DFT results

- europium oxyfluoride (R-3m), (0001) surface, 12.8 Å film: DFT-r2SCAN net magnetic moment μ 2.0 Bohr magnetons per atom
- Nb3Te4 (niobium telluride) (P63/m): optB88-vdW N(E) within ~0.4 eV of E_F 0.475 states/eV per atom
- IrBiSb (iridium bismuth antimonide) (P21/c): DFT-HSE06 (remark: doubtful: the gap is so narrow that the bands may be inverted) electron effective mass m* 0.25 m_e
- GaIn7P6As2 (P3m1), lead at the indium position (site 7 of 7), 1 in 21: PET-OMat-S (machine-learned potential) substitution energy E_sub 1.3 eV
- BeZnSe2 (beryllium zinc selenide) (Pna21), bismuth at the selenium position (site 1 of 2), 1 in 16: DFT-HSE06 substitution energy E_sub 3.7 eV
- MoW3S2Se6 (Cm): r²SCAN+D3(BJ) unit cell dimension a 6.523 angstrom, unit cell dimension b 25.92 angstrom, c lattice constant 3.264 angstrom
- CaTiF6 (C2/m), (010) surface, 11.6 Å film: SCAN+rVV10 (remark: doubtful: it includes the strain energy of another functional's geometry) surface energy per unit area 0.6 J m-2
- AlB2-type uranium disilicide, (11-20) surface, 10.0 Å film: DFT-HSE06 (remark: doubtful: the cells may be in different spin or electronic states, so their differences needn't come from the stated change) N(E) within ~0.2 eV of E_F 0.428 states/eV per atom, spin polarization near the Fermi level -28.46 %, highest spin moment of any atom 2.159 μ_B